Calculated properties

PBEsol on HSE06 geometries run on silicon, zinc–vacancy pair (V_Si–Zn_Si), Q = -1, S = 1/2, point group ~Cs finished: total spin population on the Si atoms = 0.98 electrons, total spin population on the Zn atoms = 0.02 electrons